Computed values

- Ti2N2O in Cmc2_1, #36, (010) surface, 6.0 Å thick film: DFT (LDA) EA 2.9 eV
- 3C-SiC in F-43m, (110) surface, 6.2 Å film, hydrogen-capped: DFT (LDA) theoretical Eg^dir 2.382 eV; vs measured: bulk SiC (cubic, F-43m): smallest direct gap 6.0 eV (300 K)
- strontium titanate in R3m, #160, Bi substituting for Ti, 1/7 substitution: DFT-PBE theoretical largest energy gap near the Fermi level 1.348 eV, theoretical HOMO-LUMO gap 0.229 eV; vs measured: undoped SrTiO3 (cubic perovskite, Pm-3m): band gap 3.2 eV
- rock-salt niobium carbide in Fm-3m, #225, (110) surface, 6.3 Å thick film: DFT-PBEsol mean density of states in a window of roughly ±0.2 eV centred on EF 0.409 states/eV per atom